DFT results

Crystal, Space group, Functional, Remark, Electron effective mass [mₑ]
KNa2SbO4, I-42m, r²SCAN, -, 0.48
ordered Cs0.5Rb0.5Ga0.5In0.5O2, P2/m, GGA-PBEsol, -, 0.28
GaVO4, I41/a, r2SCAN+D3(BJ), doubtful: it relaxed to a cell whose proportions differ from the given one's by over 8%, 2.01
YInF6, Fm-3m, GGA-PBEsol, -, 0.66
NaHgBiS4, I-4, GGA-PBEsol, -, 0.37
Ga2AlPAs2, Cm, SOGGA11, doubtful, 0.29
Cd4HgS4Te, I-4m2, r²SCAN, -, 0.10
Ba2ZnO3, Cmc21, TASK, -, 0.51
Rb2K3AgO2Te, Pmm2, HSE, -, 0.58
BaSn2O3, Imma, LAK, -, 0.30
Li2MgSnSe3S, P1, r²SCAN, -, 0.37
Sc2Ge2S7, C2/m, optB86b-vdW, -, 0.28